Formula & System & Functional & Remark & Result \\
\hline
amorphous In-Ga-Zn-O (In:Ga:Zn = 2:1:3) & O atom (bonded to 1 In, 1 Ga and 2 Zn at 1.89 to 2.31 Å), pristine, quenched model 7 & r²SCAN with semicore states & such values missed their lab check; a learned potential made the glass & ¹⁷O quadrupolar coupling constant C_Q -2.04 MHz \\
HF-induced splitting of Ge(SiH$_3$)(OH)$_2$-SiH$_3$ (SiGe model cluster) at its Ge–Si bond under aqueous conditions & 2 additional explicit water molecules, 1 M etchant, direct pathway without adduct formation & ωB97M-V/C-PCM//B3LYP-D4 & this method missed its lab check; ωB97M-V's barriers for Ge and SiGe are far above those from measured etch rates & Gibbs free energy of activation ΔG‡ at 25 °C for the greatest climb from the reactants or any previously reached minimum 171.1 kJ/mol; log10 of the per-bond transition state theory rate in s⁻¹ at 25 °C in 1 M etchant -17.2 \\